HSE predicts that Pt at the Al position (Pt_{Al}) in 2H-aluminum nitride (charge +2, spin 1/2, about Cs symmetry, nucleus: N with 3 Al at 1.90 to 1.95 Å and 1 Pt at 1.97 Å, 1.97 Å from the atom with the most spin, mean of 2 alike) has an isotropic hyperfine parameter A_iso of ¹⁴N of 11.1 MHz, a ¹⁴N dipolar HFCC A_dip (A∥ = A_iso + 2A_dip) of 10.9 MHz, a ¹⁴N quadrupole coupling constant e²qQ/h of 3.54 MHz, a η_EFG of 0.45, a Voronoi spin population of the atom of 0.196 electrons and a PAW-sphere s spin population of the atom of 0.006 electrons.